First-principles data

- Zr2Y2N3 (P-1, No. 2), neutral Zr on the Y site (Zr_Y), 35 atoms/cell: DFT-LDA DOS within ~0.4 eV of EF 0.380 states/eV per atom
- Al3Ga3N4As2 (P3m1, No. 156), neutral As vacancy (V_As) (next to 3 Al and 1 Ga), 36 atoms/cell: SCAN+rVV10 DOS within ~0.4 eV of EF 0.099 states/eV per atom
- CuIr3La2P4 (P-4m2, No. 115): HSE06 hybrid DFT DOS within ~0.4 eV of EF 0.330 states/eV per atom
- PdPt14Mn (P4/mmm, No. 123), neutral Mn on the Pt site (Mn_Pt) (site 3 of 5), 32 atoms/cell: HSE06 hybrid DFT DOS within ~0.4 eV of EF 0.629 states/eV per atom, spin polarisation of the electronic states near the Fermi level -31.93 %, net spin magnetisation per cell 26.77 μB, largest atomic spin magnetic moment 4.331 μB